DFT results

[HSE06@PBE] GeSb2Te4, freestanding sheet, +1.5% in-plane biaxial strain (remark: doubtful): electron affinity = 4.2 eV
[LDA] Pd3Fe2Mn [P4/mmm, tetragonal], +1.5% shear deformation between [001] and [100]: electronic density of states near the Fermi level (within about 0.2 eV) = 0.732 states/eV per atom, spin polarisation near the Fermi level = -55.08 %, highest spin magnetic moment among all atomic sites = 3.461 μB, energy difference ΔE with respect to the unstrained lattice = 0.996 meV/atom, shear stress τ = 1.637 GPa
[r2SCAN] Ti4ZrN5 [I4/m, tetragonal]: unit-cell parameter a = 6.826 angstrom, lattice parameter c = 4.337 angstrom, ρ = 5.797 g/cc, average nearest-neighbor distance ⟨dNN⟩ = 2.099 angstrom
[PET-OMat-S (machine-learned potential)] AlIn2AsSb2 [F222, orthorhombic]: V/N = 25 Å^3/atom